Calculated properties

Formula	System	Functional	Remark	Result
an N dangling bond (backed by three Ga) with S in place of the N near the interface of SiO2 on the polar faces of Al0.25Ga0.75N	1.1 Å into the Al0.25Ga0.75N from interface 2, the N face, (000-1), of Al0.25Ga0.75N against SiO2	HISS	one site in one model; a metastable level in HSE06; the carrier is trapped on other atoms nearby; the same calculation in HSE06 missed its lab check	(+2/+1) charge transition level above the VBM of Al0.25Ga0.75N 0.01 eV; (+1/0) charge transition level above the VBM of Al0.25Ga0.75N 0.97 eV
near-interface interstitial O atom in the Al2O3-on-Al0.25Ga0.75N(0001) stack	5.9 Å into the Al0.25Ga0.75N from interface 1, the Ga face, (0001), of Al0.25Ga0.75N against Al2O3, bonded to 1 Al + 3 Ga at charge +2, bonded to 1 Al + 2 Ga at charge -2	HISS	one site in one model; a metastable level in HSE06; its depth differs with its charge; the same calculation in HSE06 missed its lab check	(-1/-2) charge transition level above the VBM of Al0.25Ga0.75N 3.02 eV